First-principles data

When the reaction Ru(chd)(CO)3 → Ru(chd)(CO)2* + CO* (Ru(chd)(CO)3 = tricarbonyl(1,3-cyclohexadiene)ruthenium) at a full inhibitor layer of acetic acid (bound by AcOH → C2H3O2* + ½ H2; 6.7 per nm²), less one molecule per cell, on clean copper (111) surface (simulation cell cross-section 1.48 nm²) is calculated with r2SCAN+rVV10 (remark: an unconfirmed saddle), the Bader charge of the reacting Cu atom at the transition state is 0.21 e, the Bader charge of the reacting Ru atom at the transition state is 0.79 e and the Bader charge of the reacting C atom at the transition state is 1.18 e.